Computed values

According to r²SCAN, CoPdP6 (C2/m, #12) has a modulus of elasticity in shear of 91 GPa and a Young's modulus of 224 GPa.
At the r2SCAN+rVV10 level, TlAuF4 (I4/mcm) shows a modulus of elasticity in shear of 8 GPa and a Young's modulus of 21 GPa.
At the PBE level, SmIr (Pm-3m) shows a modulus of elasticity in shear of 34 GPa and a Young's modulus of 93 GPa.
At the r²SCAN level, CsVO3 (Pbcm, #57) shows a modulus of elasticity in shear of 13 GPa and a Young's modulus of 34 GPa.
At the r²SCAN level, La2Rh2In (P4/mbm, #127) shows a modulus of elasticity in shear of 26 GPa and a Young's modulus of 71 GPa.
According to r²SCAN, K2NaNbO4 (P21/m, #11) has a modulus of elasticity in shear of 12 GPa and a Young's modulus of 34 GPa.
At the r2SCAN+rVV10 level, Na6OTe2 (Fm-3m, #225) shows a modulus of elasticity in shear of 13 GPa and a Young's modulus of 32 GPa.
At the r2SCAN+rVV10 level, Rb3Mg2HgBi3 (Pmmn, #59) shows a modulus of elasticity in shear of 12 GPa and a Young's modulus of 30 GPa.
At the PBE level, Li2RhGa (F-43m, #216) shows a modulus of elasticity in shear of 34 GPa and a Young's modulus of 90 GPa.
At the r²SCAN level, TiNbAlB6 (P-6m2, #187) (treated as non-magnetic) shows a modulus of elasticity in shear of 217 GPa and a Young's modulus of 507 GPa.
At the r2SCAN+rVV10 level, antifluorite K2O (Fm-3m, #225) shows a modulus of elasticity in shear of 15.5 GPa and a Young's modulus of 40.4 GPa.
At the r²SCAN level, Cu3Au-type NbIr3 shows a modulus of elasticity in shear of 223 GPa and a Young's modulus of 548 GPa.